Calculated properties

3C-SiC (F-43m) with Ga on 3.12% of the C sites (1.5×10²¹ cm⁻³) (periodic array of neutral dopants, at the undoped r2SCAN lattice, no spin-orbit coupling) was studied in HSE06 on r²SCAN geometries (remark: not checked against measurements; the valence band edge is ill-defined), where its calculated mean energy of the second-lowest minority-spin Ga p level in the gap (above the valence band edge) equals 1.43 eV, its calculated bottom of the second-lowest minority-spin Ga p level in the gap (above the valence band edge) equals 1.43 eV, its calculated top of the second-lowest minority-spin Ga p level in the gap (above the valence band edge) equals 1.43 eV, its filling of the second-lowest minority-spin Ga p level in the gap equals 50 % and its share on Ga of the second-lowest minority-spin Ga p level in the gap equals 30 %. 4H-SiC (P63mc) with Ga on 2.08% of the C sites (1.0×10²¹ cm⁻³) (periodic array of neutral dopants, site beside 4 Si (hexagonal), at the undoped r2SCAN lattice, site symmetry 3m, no spin-orbit coupling) was studied in LAK on r²SCAN geometries (remark: not checked against measurements; another form is close in energy, and other methods may prefer it; the valence band edge is ill-defined), where its calculated mean energy of the second-lowest minority-spin Ga p level in the gap (above the valence band edge) equals 1.18 eV, its calculated bottom of the second-lowest minority-spin Ga p level in the gap (above the valence band edge) equals 1.10 eV, its calculated top of the second-lowest minority-spin Ga p level in the gap (above the valence band edge) equals 1.26 eV, its filling of the second-lowest minority-spin Ga p level in the gap equals 50 % and its share on Ga of the second-lowest minority-spin Ga p level in the gap equals 31 %.